a mean-field microkinetic model on r²SCAN+rVV10//rev-vdW-DF2 (worse than guessing on published processes) run on Rh thermal ALD process [RhCl(PF3)2]2/O2 on Rh(100), doses: 10 Pa for 2 s then 100 Pa for 10 s, with 5 s purges (remark: this model missed its lab check; saturation is unsure, as dense layers rebuild the surface) finished: lowest temperature of the ALD window (scanned from 50 to 400 °C) = 350 °C, highest temperature of the ALD window (scanned from 50 to 400 °C) = 400 °C